| crystal | space group | case | functional | remark | result |
|---|---|---|---|---|---|
| zinc-blende InP | F-43m | As on In's site, charge +1, spin 1/2, about Td symmetry, nucleus: In with 4 P at 2.55 to 2.56 Å, 4.93 Å from the atom with the most spin, mean of 6 alike | HSE06 | - | atomic spin population (Voronoi partitioning) 0.000 electrons |
| 3C-SiC | F-43m | Fe on Si's site, 3C polytype, charge +1, spin 1/2, about D2d symmetry, nucleus: Si with 4 C at 1.88 to 1.89 Å, 5.34 Å from the atom with the most spin, mean of 4 alike | r²SCAN on HSE06 geometries | the ground state is unsure; may be spin-contaminated | atomic spin population (Voronoi partitioning) 0.000 electrons |
| m-hafnium oxide | - | barium on the hafnium site adjacent to an oxygen vacancy (BaHf–VO), charge -1, spin 1/2, on the O site with 3 Hf at a mean 2.08 Å, about C1 symmetry, nucleus: O with 4 Hf at 2.07 to 2.25 Å, 5.52 Å from the atom with the most spin | r²SCAN on HSE06 geometries | - | atomic spin population (Voronoi partitioning) 0.011 electrons |
| rutile germanium dioxide | P42/mnm | copper on the germanium site (CuGe), charge 0, spin 3/2, about Cs symmetry, nucleus: Cu with 6 O at 1.90 to 1.98 Å, part of the defect and with the most spin | r²SCAN on HSE06 geometries | - | atomic spin population (Voronoi partitioning) 1.071 electrons |
| rutile titanium dioxide | - | tantalum on the titanium site (TaTi), charge 0, spin 1/2, about C2v symmetry, nucleus: Ta with 6 O at 1.96 to 1.99 Å, part of the defect, 8.86 Å from the atom with the most spin | DD-PBE0 on HSE06 geometries | the defect's images may have set the spin's place | atomic spin population (Voronoi partitioning) 0.001 electrons |
| baddeleyite (zirconia) | - | germanium on the zirconium site adjacent to niobium on the zirconium site (GeZr–NbZr), charge -2, spin 1/2, about C1 symmetry, nucleus: O with 1 Nb at 2.02 Å and 2 Zr at 2.11 to 2.16 Å, 2.02 Å from the atom with the most spin | r²SCAN on HSE06 geometries | - | atomic spin population (Voronoi partitioning) 0.031 electrons |
| diamond cubic silicon | - | indium at a substitutional site adjacent to the cobalt interstitial (In_Si–Co_i), charge 0, spin 1, about C3v symmetry, nucleus: Si with 4 Si at 2.36 to 2.39 Å and 1 Co at 2.73 Å, 2.73 Å from the atom with the most spin, mean of 3 alike | r²SCAN on HSE06 geometries | - | atomic spin population (Voronoi partitioning) -0.009 electrons |
| periclase (magnesium oxide) | - | gallium on the magnesium site adjacent to scandium on the magnesium site (GaMg–ScMg), charge -1, spin 1/2, about C2v symmetry, nucleus: Sc with 6 O at 2.15 to 2.32 Å, part of the defect and with the most spin | r²SCAN on HSE06 geometries | - | atomic spin population (Voronoi partitioning) 0.653 electrons |
| zinc-blende SiGe | F-43m | Ta on Si's site, an ordered alloy, charge 0, spin 1/2, about D2d symmetry, nucleus: Ge with 3 Si at 2.39 to 2.40 Å and 1 Ta at 2.53 Å, 2.53 Å from the atom with the most spin, mean of 4 alike | PBEsol on HSE06 geometries | - | atomic spin population (Voronoi partitioning) 0.023 electrons |
| HfSiO4 | I41/amd | B on Si's site next to interstitial H, charge +1, spin 1/2, about C1 symmetry, nucleus: Hf with 8 O at 2.05 to 2.33 Å, 2.33 Å from the atom with the most spin | HSE06 | - | atomic spin population (Voronoi partitioning) -0.007 electrons; p-orbital spin population in the atom's PAW sphere -0.001 electrons; integrated d spin density inside the atomic PAW sphere -0.006 electrons |
| HfZrO4 | Pc | F on O's site next to F on O's site, polar orthorhombic phase, Hf and Zr in alternate (001) planes, charge -1, spin 1/2, on the O site with 1 Hf and 2 Zr at a mean 2.11 Å and the O site with 1 Hf and 2 Zr at a mean 2.11 Å, about C1 symmetry, nucleus: Zr with 6 O at 2.09 to 2.55 Å and 1 F at 2.14 Å, 3.31 Å from the atom with the most spin | r²SCAN on HSE06 geometries | this charge is never the stable one | atomic spin population (Voronoi partitioning) 0.179 electrons |
| carbon | Fd-3m | palladium at a substitutional site (PdC), charge -1, spin 3/2, about Td symmetry, nucleus: Pd with 12 C at 1.87 to 2.58 Å, part of the defect and with the most spin | r²SCAN on HSE06 geometries | - | atomic spin population (Voronoi partitioning) 0.821 electrons |
| A-lanthanum oxide | - | tin on the lanthanum site (SnLa), charge -2, spin 1/2, about C1 symmetry, nucleus: La with 7 O at 2.32 to 2.81 Å, 4.03 Å from the atom with the most spin, mean of 2 alike | r²SCAN on HSE06 geometries | this charge is never the stable one | atomic spin population (Voronoi partitioning) 0.006 electrons |
| tetragonal strontium titanate | I4/mcm | silver on the titanium site (AgTi), charge -1, spin 1, about C1 symmetry, nucleus: Ti with 6 O at 1.88 to 2.05 Å, 3.93 Å from the atom with the most spin, mean of 2 alike | r²SCAN on HSE06 geometries | some of the distortion may be the host's own | atomic spin population (Voronoi partitioning) 0.021 electrons |
| sinoite (disilicon dinitride oxide) | - | boron on the silicon site adjacent to nitrogen on the oxygen site (BSi–NO), charge -1, spin 1/2, about C1 symmetry, nucleus: Si with 1 O at 1.63 Å and 3 N at 1.70 to 1.75 Å, 3.93 Å from the atom with the most spin | DD-PBE0 on HSE06 geometries | - | atomic spin population (Voronoi partitioning) 0.005 electrons |
| zinc-blende gallium phosphide | F-43m | tantalum on the gallium site (TaGa), charge 0, spin 1, about Td symmetry, nucleus: Ga with 4 P at 2.35 to 2.37 Å, 3.89 Å from the atom with the most spin, mean of 12 alike | HSE06 | - | atomic spin population (Voronoi partitioning) 0.023 electrons; s contribution to the site's PAW-sphere spin magnetisation 0.011 electrons; p-orbital spin population in the atom's PAW sphere 0.013 electrons |